Computed values

PBEsol gives the (11-20) surface of La$_2$ZnVO$_6$ in R-3 (5.6-Å-thick slab) a surface energy of 0.8 J/m2. MACE-MPA-0 (machine-learned potential) predicts that the (11-20) surface of CdHg$_4$Se$_2$Te$_3$ in R3m (4.5-Å-thick slab) has a surface energy of 0.1 J/m2. r2SCAN predicts that the (110) surface of Ag$_2$SiAs$_2$ in I-42d (9.6-Å-thick slab) has a surface energy of 0.5 J/m2. PBEsol gives the (100) surface of SrNi$_2$ZnF$_8$ in Cmmm (10.2-Å-thick slab) a surface energy of 0.6 J/m2. r2SCAN+rVV10 gives the (001) surface of TiNiAl$_2$ in Cmcm (6.2-Å-thick slab) a surface energy of 2.5 J/m2. HISS gives the (010) surface of SrCa$_5$Se$_6$ in C2/m (6.3-Å-thick slab) (remark: doubtful: it includes the strain energy of another functional's geometry) a surface energy of 1.0 J/m2. optB88-vdW predicts that the (010) surface of TiNbNi in Ima2 (12.1-Å-thick slab) (remark: doubtful: it includes the strain energy of another functional's geometry) has a surface energy of 2.5 J/m2. HSE06 gives the (001) surface of Rh$_8$Sn in I4/mmm (5.8-Å-thick slab) (remark: doubtful: it includes the strain energy of another functional's geometry) a surface energy of 2.3 J/m2. r2SCAN predicts that the (100) surface of Sc4TiO4Se4 in C2/m (13.1 Å film) has a surface energy of 0.9 J/m2. HSE06 gives the (11-20) surface of Co$_2$PdNi in P-6m2 (6.4-Å-thick slab) (remark: doubtful: it includes the strain energy of another functional's geometry) a surface energy of 1.0 J/m2. WC gives the (001) surface of Ta$_2$W in I4/mmm (9.8-Å-thick slab) (remark: doubtful: it includes the strain energy of another functional's geometry) a surface energy of 3.0 J/m2. PET-MAD-S 1.6 (machine-learned potential) gives the (11-20) surface of CsKZn$_2$As$_2$ in P-3m1 (10.5-Å-thick slab) a surface energy of 0.5 J/m2. HISS predicts that the (110) surface of chalcopyrite CuBSe$_2$ (9.3-Å-thick slab) (remark: doubtful: it includes the strain energy of another functional's geometry) has a surface energy of 0.3 J/m2. PBEsol+D3(BJ) predicts that the (001) surface of CaPbO3 in Pnma (11.3 Å film) (remark: doubtful: it includes the strain energy of another functional's geometry) has a surface energy of 1.4 J/m2. MACE-MPA-0 (machine-learned potential) gives the (100) surface of BaUTe$_4$ in C2/m (18.4-Å-thick slab) a surface energy of 0.4 J/m2. HSE06 predicts that the (100) surface of Ba$_2$SnBi$_2$ in P4/mbm (21.0-Å-thick slab) (remark: doubtful: it includes the strain energy of another functional's geometry) has a surface energy of 0.3 J/m2. HSE06 gives the (100) surface of AlBN$_2$ in P-4m2 (4.2-Å-thick slab) a surface energy of 2.5 J/m2. PBEsol predicts that the (110) surface of Ba$_2$SrZn in P4mm (5.7-Å-thick slab) has a surface energy of 0.4 J/m2. GAM gives the (010) surface of Sr3Ga4 in Immm (11.8 Å film) (remark: doubtful: it includes the strain energy of another functional's geometry) a surface energy of 0.7 J/m2. r2SCAN predicts that the (010) surface of Zr$_3$Pt$_3$ZnAl$_2$ in Amm2 (12.2-Å-thick slab) has a surface energy of 2.1 J/m2. PBEsol gives the (100) surface of NiCu5 in C2/m (15.0 Å film) a surface energy of 1.9 J/m2. PET-OMAD-S (machine-learned potential) predicts that the (100) surface of BaPd2InGe in P4/nmm (4.5 Å film) has a surface energy of 0.7 J/m2. PET-OMAD-S (machine-learned potential) predicts that the (100) surface of Au$_5$Ga$_2$Ge$_2$ in C2/m (10.7-Å-thick slab) has a surface energy of 0.6 J/m2. r2SCAN predicts that the (010) surface of LuWO$_4$ in P2/c (11.0-Å-thick slab) has a surface energy of 0.8 J/m2. r2SCAN gives the (10-10) surface of Sc$_3$NiGa$_3$Ge$_2$ in P-62m (17.2-Å-thick slab) a surface energy of 1.0 J/m2. PBEsol predicts that the (10-10) surface of Mg$_6$Pt$_2$Ag in P-3m1 (15.9-Å-thick slab) has a surface energy of 1.1 J/m2. PBEsol predicts that the (100) surface of CrIr in Cmmm (5.7 Å film) has a surface energy of 3.3 J/m2. r2SCAN gives the (100) surface of YRhNiB$_2$C in I-4m2 (7.2-Å-thick slab) a surface energy of 2.3 J/m2. HSE12s gives the (11-20) surface of VMoN$_2$ in P-6m2 (4.2-Å-thick slab) (remark: doubtful: it includes the strain energy of another functional's geometry) a surface energy of 3.0 J/m2. PBEsol gives the (010) surface of MgHgSe$_2$ in Cm (10.7-Å-thick slab) a surface energy of 0.3 J/m2. MACE-MPA-0 (machine-learned potential) predicts that the (010) surface of Ba2Cu3O5 in Immm (7.9 Å film) has a surface energy of 0.6 J/m2. HSE06 gives the (0001) surface of YbAl$_2$Ge$_2$ in P-3m1 (20.2-Å-thick slab) (remark: doubtful: it includes the strain energy of another functional's geometry) a surface energy of 0.9 J/m2.